BaRh2Zn in C2/m, No. 12
functional: PBEsol
remark: doubtful: it relaxed to a cell whose proportions differ from the given one's by over 8%
density of states within about 0.4 eV of the Fermi level: 0.746 states/eV per atom

SrZrO3 in R-3
functional: PBEsol
mean electronic relative permittivity: 4.070
long-wavelength refractive index (mean over directions): 2.018
birefringence (extraordinary less ordinary index): -0.122